Calculated properties

crystal, symmetry, case, functional, remark, result
monoclinic GaAlO3, C2/m, "(001) surface, ending in O over Al, from the bulk band edges", r2SCAN meta-GGA, -, ionization potential (IP) 8.45 eV
corundum alumina, -, "diffusion of interstitial P, q = +5", RPA+ on HSE06's orbitals, "r2SCAN's barrier changed by +0.91 eV from the smaller supercell to the larger, so it may not be converged in the cell's size; r2SCAN's value in the smaller cell, where this and the later corrections are taken, differs from the larger cell's by 0.93 eV; this method missed its lab check", energy barrier for migration in three dimensions 3.83 eV
tetragonal BaAgTeF, P4/nmm, "(100)-oriented surface, outermost layer BaAgTeF, subsurface BaAgTeF", r²SCAN+rVV10, -, specific surface energy 0.68 J/m2
trigonal ordered AgGa0.5Al0.5O2, P-3m1, "(11-20)-oriented surface, outermost layer Ag2GaAlO4, subsurface Ag2GaAlO4", r2SCAN meta-GGA, -, specific surface energy 1.21 J/m2
Sr3VTiO7, I4/mmm, randomly mixed alloy, r²SCAN+U, -, average vanadium–oxygen nearest-neighbour (NN) separation 1.94 angstrom; average titanium–oxygen nearest-neighbour (NN) separation 1.96 angstrom
MgZnTeSe, R3m, "(10-14) surface, ending in Mg over TeSe, from the bulk band edges", r²SCAN+rVV10, -, ionization potential (IP) 5.50 eV
tetradymite-type Bi2Te2Se, R-3m, Se on Bi's site, r²SCAN+rVV10 with HSE06 band edges, -, (+/0) defect level above the top of the valence band 0.29 eV; (+/0) defect level below the bottom of the conduction band 0.42 eV; (0/-) defect level above the top of the valence band 0.48 eV; (0/-) defect level below the bottom of the conduction band 0.22 eV
Ta2V0.75Fe0.25O6, P42/mnm, random alloy, r²SCAN+U, -, mixing enthalpy 0.0 meV/atom; regular-solution coefficient of the mixing energy 0.000 eV per shared site; ρ_calc 8.11 g/cm³; relative excess volume V^E/V_Vegard 0.0 %
tetragonal BaSr2GaO4F, I4/mcm, small electron polaron, r2SCAN meta-GGA, -, polaron binding energy 0.29 eV; depth of the level below the bottom of the conduction band 2.23 eV; distortion energy E_dist 1.94 eV; activation energy for hopping 0.29 eV
Pd5TlAs, P4/mmm, "(101) surface, ending in Pd over Pd and Pd", r2SCAN meta-GGA, -, work function 4.38 eV
wurtzite aluminum nitride, -, Mg_{Al}–Mg_{Al}, HSE06 hybrid DFT, shallow levels aren't counted, highest stable charge state 1 e; lowest stable charge state -2 e
orthorhombic GaIrS, Pmn21, "(011)-oriented surface, outermost layer half a layer of S, subsurface Ga and Ir, from the bulk band edges", HSE06 hybrid DFT, -, ionization potential (IP) 6.01 eV
MgZn3S4, I-42m, "(110) surface, ending in MgZnS2 over Zn2S2, from the bulk band edges", HSE06 hybrid DFT, -, ionization potential (IP) 6.70 eV
hexagonal indium monoselenide (InSe), P63/mmc, -, HSE06 hybrid DFT, -, computed 1L band gap 2.44 eV
Cu3Au-type Mn3Rh, -, "(100)-oriented surface, outermost layer MnRh, subsurface 2 Mn", r2SCAN meta-GGA, -, work function 4.34 eV
trigonal Bi2Mg4O9, P-3c1, "(0001)-oriented surface, outermost layer Mg, subsurface 3 O", r2SCAN meta-GGA, -, isotropic part of the surface stress tensor (positive for tension) -2.3 N/m
rhombohedral CdPdF6, R-3, Cd_{i}, r²SCAN with HSE06 band edges, further charges may be stable, (2+/+) defect level above the top of the valence band 2.42 eV; (2+/+) defect level below the bottom of the conduction band 1.67 eV; (+/0) defect level above the top of the valence band 3.73 eV; (+/0) defect level below the bottom of the conduction band 0.35 eV
orthorhombic Dy2ZnS4, Pnma, "Va_{S}, 8d site (0.17, 0.52, 0.25)", DD-RSH-CAM, further charges may be stable; 4f levels left out, (2+/0) defect level above the top of the valence band 2.52 eV; (2+/0) defect level below the bottom of the conduction band 1.33 eV
monoclinic BiSbTe3, P2/m, Pb_{Bi}, HSE06 hybrid DFT, -, (0/-) defect level above the top of the valence band 0.00 eV; (0/-) defect level below the bottom of the conduction band 0.64 eV
CuGePSe, R3m, "(0001) surface, ending in Cu over Se", r2SCAN meta-GGA, -, work function 3.76 eV
tetragonal BaSr4Au2O8, I4/mmm, Va_{Ba}, DD-RSH-CAM, further charges may be stable, (0/2-) defect level above the top of the valence band 1.34 eV; (0/2-) defect level below the bottom of the conduction band 3.06 eV
tetragonal tin monoxide, P4/nmm, "diffusion of interstitial Ar, q = 0", HSE06 hybrid DFT, "The lowest form's or the saddle's largest moves, in the smaller cell and then in HSE06, add up to over 0.8 Å, so HSE06's value is less sure", migration energy barrier Em parallel to the (0 0 1) plane 0.13 eV
orthorhombic BaTeS3, Pnma, Sb_{Te}, r²SCAN+rVV10 with HSE06 band edges, -, number of unpaired electrons in the +1 charge state 0.00; number of unpaired electrons in the 0 charge state 1; number of unpaired electrons in the -1 charge state 0.00
hexagonal Cs3B6H12Se4Br, P63mc, "Br_{Se}, on the 2b lattice site, (x, y, z) = (1/3, 2/3, 0.28)", r²SCAN with HSE06 band edges, -, (+/-) defect level above the top of the valence band 2.13 eV; (+/-) defect level below the bottom of the conduction band 3.49 eV